Computed values

Calculations on a lone Sn ad-atom on Pt(100) with r²SCAN+rVV10 (remark: this method missed its lab check on barriers) yield a hopping diffusion barrier in the easiest direction of 0.857 eV and a barrier for exchange with a surface atom of 0.722 eV.

Calculations on SiH3N(CH3)2 adsorbed on Si-terminated TaSi2(10-12) precovered with 7.9 Br per nm² (1.53 nm² cell) with r²SCAN+rVV10//rev-vdW-DF2 (remark: the layer has a lower arrangement that the search missed; may include a further rebuilding of the surface; a rough estimate, and no saddle; the path's top lies elsewhere) yield an energy to press the molecule through the layer, relative to the gas of 0.91 eV.

Calculations on a vacancy–vacancy defect pair (Vac_O–Vac_O) in rhombohedral perovskite lanthanum aluminate (charge state 0) with DFT (r2SCAN) (remark: such values missed their lab check, which had only other elements) yield an initial-state La 3d binding-energy shift from the perfect crystal (mean over 2 atoms 3.6 Å from the defect's centre) of -0.22 eV.

Calculations on silicon atoms randomly occupying aluminum lattice sites in cubic RhAl (rhodium aluminide) in Pm3̄m, cubic (c = 2.8/100 per lattice site, or 6% relative to Al sites only) with LDA on PBEsol geometries yield a density of states at the Fermi level of 0.35 states/(eV atom).

Calculations on a Ga atom (neighbours O at 1.86, 1.95, 1.98 and 2.25 Å; H at 1.55 Å; nearest metal Ga at 3.02 Å; 1.55 Å from the defect) at an O vacancy holding one H (charge -1; as H on metal; the missing O was bonded to 3 Ga; nearest metals Ga at 1.9 Å, Ga at 2.0 Å, Ga at 2.5 Å, Ga at 2.9 Å and Zn at 3.0 Å) in amorphous Ga-Zn oxide (Ga:Zn = 5:1) with LAK ΔSCF on r²SCAN geometries (remark: not checked against measurements; a learned potential made the glass; metals trap two of the electrons; includes a lasting rearrangement of the glass; without the cell's charged background, about 0.2 eV higher per unit of positive charge) yield a core-level Ga 2p binding-energy shift (relative to its element's mean in the defect-free film) of -0.16 eV.

Calculations on the gas-phase proton-transfer reaction SiH₂(CH₃)₂ + H₂ → SiH₃CH₃ + CH₄ with ωB97M-V//ωB97X-D3(BJ) (remark: this method missed its lab check on activation energies) yield an activation enthalpy at 298 K (from separated reactants, singlet path) of 299.5 kJ/mol.

With RPBE, we obtain for a single Co adatom on TiN(111), with a full layer of O in the places of the next N, and H on one O in three (no reaction with the surface) (remark: the same calculation in r2SCAN+rVV10 missed its lab check; rests on an intact structure that is metastable against reacting with the surface; an idealized termination) a binding energy against the free atom (positive if bound) of 1.06 eV.

With DFT (r2SCAN), we obtain for amorphous indium silicon zinc oxide (In:Si:Zn = 3:1:2 in atomic ratio) with interstitial hydrogen (averaged across sites) (remark: a learned potential made the glass; not checked against measurements; in r2SCAN it would probably ionise first at some sites) a lowest single-hop barrier (charge -1, H moves among the metals) of 0.87 eV.